First-principles data

Compound  Case  Method  Remark  Ionization energy [eV]
Ga2SeS  sheet  LDA  doubtful  6.38
zinc monoxide  sheet, isotropic in-plane strain of +3%  PBE+D4+U  -  4.83
ZnBi2Te4  sheet, using the MnBi2Te4 cell parameters  PBE  -  5.08
PtSSe  sheet  PBEsol  doubtful  5.62
bismuth sulphide  sheet  PBEsol  -  6.37
GeSnS4  sheet  PBE  -  6.48
dicesium selenide  sheet  r2SCAN  -  2.43
vanadium oxymonochloride  sheet, isotropic in-plane strain of -1%  HSE06  doubtful: this k-mesh is coarse for a metal  7.11
BiInSeTe2  sheet  PBE0@PBE  -  5.97
Bi2Se2Te  sheet, isotropic in-plane strain of +1.5%  r2SCAN  -  6.28
PbPS3  sheet  HSE06  -  6.68
Ga4Se3Te3  sheet, on the lattice of Sb4Se3Te3  HSE06  doubtful: a control may not isolate what it is meant to, or may not be quite as described  5.57
SrGeO2  sheet  PBE  -  3.32
WSeTe  sheet  LAK  doubtful  5.47
In3Al2GaO6  sheet  PBEsol  doubtful  5.20
PtAsF  sheet, +3% uniaxial strain in its plane, at right angles to a shortest lattice vector, other dimensions held  HSE06  doubtful  6.72